DFT results

| Compound | Case | Method | Remark | Isotropic ¹⁷O hyperfine coupling [MHz] | Principal ¹⁷O hyperfine value (smallest in size) [MHz] | Principal ¹⁷O hyperfine value (middle in size) [MHz] | Principal ¹⁷O hyperfine value (largest in size) [MHz] |
|---|---|---|---|---|---|---|---|
| amorphous InGaZnO4 of low density (5.24 g/cm³) | O atom (neighbours Ga at 1.96 Å (which has 5 O), In at 2.07 Å (5 O), In at 2.08 Å (4 O); 3.39 Å from the defect) at an O vacancy (charge +1; the missing O was bonded to 2 In and 1 Ga; nearest metals In at 1.9 Å, In at 2.0 Å, Ga at 2.1 Å, Ga at 2.9 Å and In at 3.5 Å) | LAK on r²SCAN geometries | not checked against measurements; a learned potential made the glass; this form is never the stable one in HSE06 | -66.3 | -55.2 | -55.7 | -87.9 |